harmonic transition-state theory on r2SCAN+rVV10//rev-vdW-DF2 gives MoO2Cl2* → MoOCl2* + O* on Mo(110) precovered with 10.7 H/nm² (surface cell area 1.12 nm²) (remark: the same calculation in rev-vdW-DF2 missed its lab check on clean surfaces' barriers; the layer rearranges into a higher form than its reference, and a lower one may exist; may be too fast, as any rise to the separated fragments isn't counted) a log₁₀ of the reaction probability per gas-surface collision at 300 °C, without blocking by the layer of 0.0.
harmonic transition-state theory on optB88-vdW//rev-vdW-DF2 predicts that the dissociation of adsorbed Rh(CH2CHCH2)3 to adsorbed Rh(CH2CHCH2)2 and CH2CHCH2 on the Rh(111) surface with NH preadsorbed at a coverage of 3.8 nm⁻² (surface cell area 1.57 nm²) (remark: the same calculation in rev-vdW-DF2 missed its lab check on clean surfaces' barriers; any barrier to entering the layer is left out; only an estimate, as no saddle converged; may be too fast, as any rise to the separated fragments isn't counted) has a log₁₀ of the reaction probability per gas-surface collision at 300 °C, without blocking by the layer of 0.0.
harmonic transition-state theory on r2SCAN+rVV10//rev-vdW-DF2 predicts that the reaction Ru(EtCp)(dmpd)* → Ru(dmpd)* + (EtCp)* on Ru(0001) precovered with 3.8 NH per nm² (1.59 nm² cell, dmpd: 2,4-dimethylpentadienyl) (remark: the same calculation in rev-vdW-DF2 missed its lab check on clean surfaces' barriers; any barrier to entering the layer is left out; the saddle is mainly another motion than the bond's breaking; may be too fast, as any rise to the separated fragments isn't counted) has a log₁₀ of the reaction probability per gas-surface collision at 300 °C, without blocking by the layer of -3.9.